DFT results

Q: What does DFT-HSE06 give for Hf2MoN2Zr (space group Amm2) (in the Hf2TiMoN2 lattice)?
A: The computed band gap is 0.00 eV.

Q: What does DFT-r2SCAN give for CuMgO4Zn2 (space group I-42m) (4 GPa)?
A: The volume per atom is 11.5 Å3/atom.